First-principles data

ZnMn₃Nb₂O₉ in No. 158 by r2SCAN+U => ⟨q_Bader⟩(Zn) 1.37 e, ⟨q_Bader⟩(Mn) 1.57 e, ⟨q_Bader⟩(Nb) 2.81 e, ⟨q_Bader⟩(O) -1.30 e
Mg4Ag5Au in C2/m by r2SCAN => ⟨q_Bader⟩(Mg) 1.57 e, ⟨q_Bader⟩(Ag) -0.92 e, ⟨q_Bader⟩(Au) -1.68 e
double perovskite Sr₂NiReO₆ by r2SCAN+U => ⟨q_Bader⟩(Sr) 1.64 e, ⟨q_Bader⟩(Ni) 1.39 e, ⟨q_Bader⟩(Re) 2.80 e, ⟨q_Bader⟩(O) -1.25 e
Ta₄SiP in No. 124 by r2SCAN => ⟨q_Bader⟩(Ta) 0.73 e, ⟨q_Bader⟩(Si) -1.33 e, ⟨q_Bader⟩(P) -1.59 e
CsK3U2Te6 in C2/m by r2SCAN+rVV10 => ⟨q_Bader⟩(Cs) 0.73 e, ⟨q_Bader⟩(K) 0.80 e, ⟨q_Bader⟩(U) 1.79 e, ⟨q_Bader⟩(Te) -1.12 e
gadolinium niobate in No. 15 by r2SCAN => ⟨q_Bader⟩(Gd) 2.24 e, ⟨q_Bader⟩(Nb) 2.79 e, ⟨q_Bader⟩(O) -1.26 e
Na₂UI₆ in No. 148 by r2SCAN+rVV10 => ⟨q_Bader⟩(Na) 0.86 e, ⟨q_Bader⟩(U) 2.00 e, ⟨q_Bader⟩(I) -0.62 e
C₁₀H₂₀CuN₂O₆ in No. 14 by r2SCAN+rVV10 => ⟨q_Bader⟩(N) -1.13 e, ⟨q_Bader⟩(H) 0.17 e, ⟨q_Bader⟩(Cu) 1.17 e, ⟨q_Bader⟩(C) 0.51 e, ⟨q_Bader⟩(O) -1.24 e
Li₂CoAlO₄ in No. 12 by r2SCAN+U => ⟨q_Bader⟩(Li) 0.90 e, ⟨q_Bader⟩(Co) 1.46 e, ⟨q_Bader⟩(Al) 2.58 e, ⟨q_Bader⟩(O) -1.46 e
Ba5Sr in Cm by r2SCAN => ⟨q_Bader⟩(Ba) 0.17 e, ⟨q_Bader⟩(Sr) -0.47 e
Tl₃OsF₈ in No. 186 by r2SCAN => ⟨q_Bader⟩(Tl) 0.89 e, ⟨q_Bader⟩(Os) 2.72 e, ⟨q_Bader⟩(F) -0.67 e
KMgAsI₆ in No. 149 by r2SCAN+rVV10 => ⟨q_Bader⟩(K) 0.83 e, ⟨q_Bader⟩(Mg) 1.68 e, ⟨q_Bader⟩(As) 0.69 e, ⟨q_Bader⟩(I) -0.53 e
ordered LaPd₂Sb₁.₅As₀.₅ in No. 115 by r2SCAN => ⟨q_Bader⟩(La) 1.62 e, ⟨q_Bader⟩(Pd) -0.64 e, ⟨q_Bader⟩(Sb) -0.10 e, ⟨q_Bader⟩(As) -0.38 e
ZnSbO2Br in P21/m by r2SCAN+rVV10 => ⟨q_Bader⟩(Zn) 1.26 e, ⟨q_Bader⟩(Sb) 1.94 e, ⟨q_Bader⟩(O) -1.30 e, ⟨q_Bader⟩(Br) -0.61 e
Ba₂CaPuO₆ in No. 12 by r2SCAN+U => ⟨q_Bader⟩(Ba) 1.59 e, ⟨q_Bader⟩(Ca) 1.58 e, ⟨q_Bader⟩(Pu) 2.62 e, ⟨q_Bader⟩(O) -1.23 e
HfI2Br2 in P2/c by r2SCAN+rVV10 => ⟨q_Bader⟩(Hf) 2.16 e, ⟨q_Bader⟩(I) -0.53 e, ⟨q_Bader⟩(Br) -0.55 e
RbMg₄Bi₂Sb in No. 123 by r2SCAN+rVV10 => ⟨q_Bader⟩(Rb) 0.79 e, ⟨q_Bader⟩(Mg) 1.52 e, ⟨q_Bader⟩(Bi) -2.15 e, ⟨q_Bader⟩(Sb) -2.55 e
MgCu₅Al₇ in No. 44 by r2SCAN => ⟨q_Bader⟩(Mg) 1.63 e, ⟨q_Bader⟩(Cu) -1.43 e, ⟨q_Bader⟩(Al) 0.79 e
Nd5O4(TeO3)2Cl3 in C2/m by r2SCAN => ⟨q_Bader⟩(Nd) 2.23 e, ⟨q_Bader⟩(Te) 2.36 e, ⟨q_Bader⟩(Cl) -0.78 e, ⟨q_Bader⟩(O) -1.35 e
MnC6N2H4Br2 in P21 by r2SCAN+rVV10 => ⟨q_Bader⟩(Mn) 1.41 e, ⟨q_Bader⟩(C) 0.36 e, ⟨q_Bader⟩(N) -1.35 e, ⟨q_Bader⟩(H) 0.12 e, ⟨q_Bader⟩(Br) -0.69 e
β-ytterbium disilicate by r2SCAN => ⟨q_Bader⟩(Yb) 2.24 e, ⟨q_Bader⟩(Si) 3.33 e, ⟨q_Bader⟩(O) -1.59 e
CaPtSn in Pnma by r2SCAN => ⟨q_Bader⟩(Ca) 1.41 e, ⟨q_Bader⟩(Pt) -1.60 e, ⟨q_Bader⟩(Sn) 0.19 e
Rh₆Ir₂Zn in No. 12 by r2SCAN => ⟨q_Bader⟩(Rh) -0.02 e, ⟨q_Bader⟩(Ir) -0.23 e, ⟨q_Bader⟩(Zn) 0.56 e
MoGeAs in C2/m by r2SCAN => ⟨q_Bader⟩(Mo) 0.57 e, ⟨q_Bader⟩(Ge) -0.27 e, ⟨q_Bader⟩(As) -0.30 e